| crystal | case | method | remark | thermodynamic threshold energy at 0 K [eV] |
|---|---|---|---|---|
| dissociative electron ionisation of an isolated SO2H2 molecule into S(O)H2⁺, atomic oxygen and 2 outgoing electrons | - | B2GP-PLYP-D3(BJ)//ωB97X-D3(BJ) | not checked against measurements | 14.35 |
| reaction IrO2I2(g) + e⁻ → IrO2I⁻(g) + I(g) | - | B2GP-PLYP-D3(BJ)//ωB97X-D3(BJ) | not checked against measurements; spin-contaminated | -2.00 |
| gas-phase dissociative electron attachment e⁻ + AlMe(NMe2)2 → Al(NMe2)2 + CH3⁻ | - | r2SCAN-D4//ωB97X-D3(BJ) | not checked against measurements | 3.43 |
| reaction TaOF3(g) + e⁻ → TaOF2⁻(g) + F(g) | - | CCSD(T)//ωB97X-D3(BJ) | not checked against measurements | 4.63 |
| dissociative electron ionisation of isolated AlCl2(NiPr2) (products: AlCl2, rearranged NiPr2⁺, 2 e⁻) | - | r2SCAN-D4//ωB97X-D3(BJ) | not checked against measurements | 8.87 |
| gas-phase ion-pair formation e⁻ + BMe(PH3) → B(PH3)⁺ + CH3⁻ + e⁻ | - | PBE0-D3(BJ)//ωB97X-D3(BJ) | not checked against measurements; a ground state's spin is unsure | 10.98 |
| the gas-phase dissociative ionization e⁻ + SnCp(OH) → SnCp + OH⁺ + 2 e⁻ | - | r2SCAN-D4//ωB97X-D3(BJ) | not checked against measurements | 16.97 |
| gas-phase dissociative electron attachment e⁻ + Ru(CO)4(CNMe) → Ru(CO)4⁻ + CNMe | CNMe: methyl isocyanide | ωB97M-V//ωB97X-D3(BJ) | not checked against measurements | -0.14 |